First-principles data

formula & functional & average volume per atom [Å³ per atom] \\
\hline
antiperovskite MgCNi$_{3}$ & CHGNet 0.3.0 (machine-learned potential) & 10.9 \\